Simulation summary

r2SCAN gives an In atom (with a share of the trapped electrons; neighbours O at 2.07, 2.13 and 2.21 Å; nearest metal In at 2.84 Å; 1.78 Å from the defect) at an O vacancy holding one H (charge -1; as H on metal; the missing O was bonded to 2 In and 1 Zn; nearest metals In at 1.6 Å, In at 1.8 Å, Zn at 2.2 Å, Zn at 2.6 Å and In at 3.4 Å) in low-density amorphous InGaZnO4 (5.24 g/cm³) (remark: a learned potential made the glass; metals trap two of the electrons, and in HSE06 such forms are almost never as stable as charge +1) a change in s-orbital occupation in the atomic sphere relative to the same atom in the defect-free structure of 0.13.